Simulation summary

At the PBEsol level, Ta5Rh [Cmmm] shows a heat of formation of -0.20 eV per atom.

At the r²SCAN+D3(BJ) level, COS [R3m] shows a bulk modulus of 7 GPa.

According to r2SCAN, CsLuO2 [R-3m] has a mh* (harmonic average over directions) of 1.151 mₑ.

According to r²SCAN-L, TaRh [Pmma] has a DOS within ~0.4 eV of EF of 0.823 states/eV per atom.

At the SOGGA level, MnFe2MgN [P4/mmm] (under biaxial strain of -1% in the (001) plane) shows a cell volume per atom of 10.5 Å³/atom.

According to MGGAC, C5H11NO2 [P21/c] (under an applied pressure of 4 GPa) (remark: doubtful) has a CBM effective mass of 3.68 mₑ.

At the PET-OMat-S (machine-learned potential) level, Ti5Hf [Amm2] shows a shear modulus (VRH average) of 50.59 GPa, an isotropic Young's modulus in the Voigt–Reuss–Hill (VRH) scheme of 130.5 GPa, an isotropic Poisson ratio (VRH) of 0.289, a longitudinal acoustic velocity (polycrystalline average) of 5.186 km/s, a vt (polycrystal) of 2.823 km/s and a Debye temperature from elastic constants of 356.3 K.

According to LDA, Na3AlF6 [I4/mmm] has a CBM effective mass of 0.59 mₑ.

At the LDA (VWN) level, UFe2Si2 [I4/mmm] shows a DOS within ~0.2 eV of EF of 0.922 states/eV per atom and a largest local magnetic moment (spin contribution) of 0.000 μB.

At the vdW-DF2 level, Pd3Sn4 [R-3m] shows a DOS within ~0.2 eV of EF of 0.483 states/eV per atom.

At the BEEF-vdW level, IrCo3Ni3 [R3m] shows a DOS within ~0.2 eV of EF of 1.317 states/eV per atom, a spin polarization around the Fermi energy of -58.23 % and a largest local magnetic moment (spin contribution) of 1.759 μB.

At the r2SCAN level, NiTlSe [C2/m] shows a DOS within ~0.2 eV of EF of 0.280 states/eV per atom.

According to HSE06, cubic perovskite SrTaO3 [Pm-3m] (+4.5% biaxial strain in the (110) plane) has a cell volume per atom of 13.7 Å³/atom.

According to SevenNet-0+D3(BJ) (machine-learned potential), InSeF [C2/m] has a bulk modulus of 41 GPa.

According to HSE06, Ba2BiBr [R-3m] has an elastic stiffness coefficient c33 of 23.48 GPa, an elastic stiffness coefficient c44 of 12.49 GPa, an isotropic Poisson ratio (VRH) of 0.259, a longitudinal acoustic velocity (polycrystalline average) of 2.569 km/s, a vt (polycrystal) of 1.465 km/s and a Debye temperature from elastic constants of 137.5 K.

According to optB86b-vdW+SOC, UCo4Ga [F-43m] has a DOS within ~0.2 eV of EF of 1.226 states/eV per atom.

According to r2SCAN, Pb2Si3O8 [C2/m] (remark: doubtful: it relaxed to a cell whose proportions differ from the given one's by over 8%) has a heat of formation of -2.40 eV per atom.

According to PBEsol, monoclinic Cu2GeS3 [Cc] ([001], [010] shear strain component = +3.38%) has a strain energy per atom of 2.414 meV/atom and a shear component of the stress tensor of 1.274 GPa.

At the PBEsol level, Re3Si [Fm-3m] shows a bulk modulus of 335 GPa.

At the HSE06 level, Pd2CoNi4 [Imm2] (on the lattice of Fe2CoNi4) shows a total magnetic moment per atom of 0.86 μ_B/atom.

At the r2SCAN level, VTaSe4 [P2/c] shows a calculated bandgap of 0.00 eV.

At the r2SCAN level, Y2NiZn [P4/mmm] shows a heat of formation of -0.37 eV per atom.

At the r²SCAN+D3(BJ) level, α-SeO2 shows a lowest photon energy hν with α ≥ 10 μm⁻¹ of 4.390 eV, a reflectance at 589 nm of 13.26 %, a n at 589 nm of 2.145, an optical constant k at λ = 589 nm of 0.000, a n at 193 nm of 1.959 and an optical constant k at λ = 193 nm of 1.228. When it is measured, the refractive index is 1.76 (at 589 nm).

According to MACE-MPA-0 (machine-learned potential), PtZn8 [I4/mmm] (-1% biaxial strain in the (001) plane) has a cell volume per atom of 14.4 Å³/atom.